First-principles data

| Formula | Space group | Method | Shear modulus [GPa] | Young's modulus [GPa] |
|---|---|---|---|---|
| orthorhombic Ba2BiInSe5 | Cmc2_1 | r2SCAN+rVV10 | 21 | 54 |
| Th2AsON | P3m1 | r2SCAN meta-GGA | 74 | 188 |